According to collision-limit rate theory on ωB97M-V//ωB97X-D3(BJ), the gas-phase ligand exchange WH3Br2 + BH3 → WH4Br + BH2Br (remark: not checked against measurements; no saddle was found, and the real rate may be far lower; one step's saddle wasn't found in DFT; the pair may be trapped as a complex; strong spin-orbit coupling is left out) has a log10 of an upper bound on the rate constant in cm³ molecule⁻¹ s⁻¹ (100 °C, high-pressure limit) of -17.8, a log10 of an upper bound on the rate constant in cm³ molecule⁻¹ s⁻¹ (200 °C, high-pressure limit) of -15.8, a log10 of an upper bound on the rate constant in cm³ molecule⁻¹ s⁻¹ (300 °C, high-pressure limit) of -14.4 and a log10 of an upper bound on the rate constant in cm³ molecule⁻¹ s⁻¹ (400 °C, high-pressure limit) of -13.5.
At the collision-limit rate theory on CCSD(T)//ωB97X-D3(BJ) level, the gas-phase abstraction Si(CH3)3(N(CH3)2) + Br → Si(CH2)(CH3)2(N(CH3)2) + HBr (remark: this method's rates of abstraction were about tenfold off measurements; no saddle was found, and the real rate may be far lower) shows a log10 of an upper bound on the rate constant in cm³ molecule⁻¹ s⁻¹ (100 °C, high-pressure limit) of -15.7, a log10 of an upper bound on the rate constant in cm³ molecule⁻¹ s⁻¹ (200 °C, high-pressure limit) of -14.0, a log10 of an upper bound on the rate constant in cm³ molecule⁻¹ s⁻¹ (300 °C, high-pressure limit) of -12.9 and a log10 of an upper bound on the rate constant in cm³ molecule⁻¹ s⁻¹ (400 °C, high-pressure limit) of -12.1.
According to collision-limit rate theory on CCSD(T)//ωB97X-D3(BJ), the gas-phase protolysis ScBr2F + HF → ScBrF2 + HBr (remark: the same calculation in ωB97M-V missed its lab check on rates; no saddle was found, and the real rate may be far lower) has a log10 of an upper bound on the rate constant in cm³ molecule⁻¹ s⁻¹ (100 °C, high-pressure limit) of -9.3, a log10 of an upper bound on the rate constant in cm³ molecule⁻¹ s⁻¹ (200 °C, high-pressure limit) of -9.3, a log10 of an upper bound on the rate constant in cm³ molecule⁻¹ s⁻¹ (300 °C, high-pressure limit) of -9.2 and a log10 of an upper bound on the rate constant in cm³ molecule⁻¹ s⁻¹ (400 °C, high-pressure limit) of -9.2.
At the collision-limit rate theory on CCSD(T)//ωB97X-D3(BJ) level, the vapor-phase conversion of HfH3I and SiH4 into HfH4 and SiH3I by exchange of ligands (remark: not checked against measurements; no saddle was found, and the real rate may be far lower) shows a log10 of an upper bound on the rate constant in cm³ molecule⁻¹ s⁻¹ (100 °C, high-pressure limit) of -28.6, a log10 of an upper bound on the rate constant in cm³ molecule⁻¹ s⁻¹ (200 °C, high-pressure limit) of -24.6, a log10 of an upper bound on the rate constant in cm³ molecule⁻¹ s⁻¹ (300 °C, high-pressure limit) of -21.9 and a log10 of an upper bound on the rate constant in cm³ molecule⁻¹ s⁻¹ (400 °C, high-pressure limit) of -20.0.
At the collision theory for hard spheres 5 Å across level, the ligand-exchange reaction GaF3 + Al(N(CH3)2)3 → Ga(N(CH3)2)F2 + Al(N(CH3)2)2F in the gas phase (remark: not checked against measurements; no saddle was found, and the real rate may be far lower; the pair may be trapped as a complex) shows a log10 of an upper bound on the rate constant in cm³ molecule⁻¹ s⁻¹ (100 °C, high-pressure limit) of -9.6, a log10 of an upper bound on the rate constant in cm³ molecule⁻¹ s⁻¹ (200 °C, high-pressure limit) of -9.5, a log10 of an upper bound on the rate constant in cm³ molecule⁻¹ s⁻¹ (300 °C, high-pressure limit) of -9.5 and a log10 of an upper bound on the rate constant in cm³ molecule⁻¹ s⁻¹ (400 °C, high-pressure limit) of -9.5.
According to collision-limit rate theory on PBE0-D3(BJ)//ωB97X-D3(BJ), the vapor-phase conversion of Ta(CH3)2F3 and Al(CH3)3 into Ta(CH3)3F2 and Al(CH3)2F by exchange of ligands (remark: not checked against measurements; no saddle was found, and the real rate may be far lower) has a log10 of an upper bound on the rate constant in cm³ molecule⁻¹ s⁻¹ (100 °C, high-pressure limit) of -9.5, a log10 of an upper bound on the rate constant in cm³ molecule⁻¹ s⁻¹ (200 °C, high-pressure limit) of -9.5, a log10 of an upper bound on the rate constant in cm³ molecule⁻¹ s⁻¹ (300 °C, high-pressure limit) of -9.5 and a log10 of an upper bound on the rate constant in cm³ molecule⁻¹ s⁻¹ (400 °C, high-pressure limit) of -9.4.
At the collision-limit rate theory on CCSD(T)//ωB97X-D3(BJ) level, the vapor-phase conversion of ScH2Br and SiH4 into ScH3 and SiH3Br by exchange of ligands (remark: not checked against measurements; no saddle was found, and the real rate may be far lower) shows a log10 of an upper bound on the rate constant in cm³ molecule⁻¹ s⁻¹ (100 °C, high-pressure limit) of -31.1, a log10 of an upper bound on the rate constant in cm³ molecule⁻¹ s⁻¹ (200 °C, high-pressure limit) of -26.5, a log10 of an upper bound on the rate constant in cm³ molecule⁻¹ s⁻¹ (300 °C, high-pressure limit) of -23.4 and a log10 of an upper bound on the rate constant in cm³ molecule⁻¹ s⁻¹ (400 °C, high-pressure limit) of -21.3.
According to collision-limit rate theory on PBE0-D3(BJ)//ωB97X-D3(BJ), the gas-phase formation of Al(CH3O)3 and HCl from Al(CH3O)2Cl and CH3OH by protonolysis (remark: the same calculation in ωB97M-V missed its lab check on rates; no saddle was found, and the real rate may be far lower) has a log10 of an upper bound on the rate constant in cm³ molecule⁻¹ s⁻¹ (100 °C, high-pressure limit) of -14.6, a log10 of an upper bound on the rate constant in cm³ molecule⁻¹ s⁻¹ (200 °C, high-pressure limit) of -13.7, a log10 of an upper bound on the rate constant in cm³ molecule⁻¹ s⁻¹ (300 °C, high-pressure limit) of -13.2 and a log10 of an upper bound on the rate constant in cm³ molecule⁻¹ s⁻¹ (400 °C, high-pressure limit) of -12.7.